First-principles data

1. HfZrO4 in I41/a, neutral Zr vacancy, 24-atom cell: PBE computed max. energy gap near E<sub>F</sub> 3.195 eV, computed HOMO-LUMO energy gap ΔE<sub>HL</sub> 3.195 eV
2. Hf3Ge3N8 in Imm2, neutral N vacancy (next to 3 Ge and 1 Hf), 28-atom cell, from the pure elements: PBEsol E<sub>form</sub> 1.74 eV
3. lithium niobite (LiNbO<sub>2</sub>), (11-20) face, 5.8 Å film: PBE E<sub>vac</sub> − E<sub>VBM</sub> 2.53 eV
4. ZrNI in No. 166, freestanding sheet, 2 layers: optB88-vdW energy of cleavage 0.32 J/m2
5. ordered W<sub>0.75</sub>Mo<sub>0.25</sub>Si<sub>2</sub> in No. 10, Hf at the W position (site 1 of 2), 1 in 6: PBE (remark: doubtful: it includes the strain energy of another functional's geometry) substitution energy E<sub>sub</sub> 0.15 eV
6. PdNiGe (palladium nickel germanide) in No. 129, (100) face, 5.4 Å film: PBEsol surface energy γ 1.77 J/m2
7. In2Si2O7 in C2/m, N substituting for O (site 2 of 3), 4.76% N: LDA length of lattice vector a 6.575 Å, unit cell dimension b 8.561 Å, c lattice constant 4.707 Å, mean distance between the dopant and its 2 nearest neighbours 1.663 Å, ΔV<sub>atom</sub>/V<sub>atom</sub> 0.649 %
8. ordered Mg<sub>0.25</sub>Zn<sub>0.75</sub>O(11-20) surface in No. 156, 6.5 Å film: PBEsol surface energy γ 1.14 J/m2